DFT results

(10-10) NpIrSn surface (P-62m, hexagonal), thickness t = 6.3 Å / DFT-LDA / computed energy band gap 0.0 eV
Li3AcBi2 (P-3m1, trigonal) / hybrid DFT (HSE06) / average electron effective mass 0.26 m₀
CuSiO3 (Pmma, orthorhombic) / LDA+U (remark: not the ground state) / computed HOMO-LUMO gap 1.637 eV
(10-10) Y2Zn6Ge3 surface (P-62m, hexagonal), thickness t = 12.9 Å / PET-MAD-S 1.6 (machine-learned potential) / surface energy σ 1.1 J/m^2
(11-20) WRuNiSi3 surface (R3m, rhombohedral), thickness t = 5.8 Å / DFT-LDA (remark: doubtful: it includes the strain energy of another functional's geometry) / surface energy σ 2.1 J/m^2
In2Ga2Al3As7 (Cm, monoclinic), P_As center (site 3 of 4), 1 out of 14 / mBEEF (remark: doubtful: it includes the strain energy of another functional's geometry) / energy of substitution -0.1 eV
ZrTiZnGa (I-4m2, tetragonal), Sc_Zr center, 1 out of 8 / hybrid DFT (HSE06) / energy of substitution 0.0 eV
(110) In2GeS surface (I-42d, tetragonal), thickness t = 6.3 Å / WC / VBM depth below vacuum 4.6 eV
LaHf2Ir2 (I4/mmm, tetragonal), La_i^× center, supercell size: 25 atoms / TASK / mean density of states in a window of roughly ±0.4 eV centred on E_F 0.616 states/eV per atom
TiAu2 (I4/mmm), Ni substituting for Au, 1 in 18 / BEEF-vdW / mean density of states in a window of roughly ±0.4 eV centred on E_F 0.676 states/eV per atom / spin polarization P close to the Fermi level 23.38 % / net spin magnetisation per cell 2.893 Bohr magnetons / maximum local spin moment 0.296 Bohr magnetons
(010) PbSnS2 surface (C2/m, monoclinic), thickness t = 8.2 Å / HISS+SOC (remark: doubtful: the cells may differ in a second way, such as a distortion that only some of them made, so their differences needn't come from the stated change) / VBM depth below vacuum 5.1 eV
Hf2Ru (P4/mmm), (110) surface, 9.1 Å film / hybrid DFT (HSE06) / mean density of states in a window of roughly ±0.2 eV centred on E_F 0.492 states/eV per atom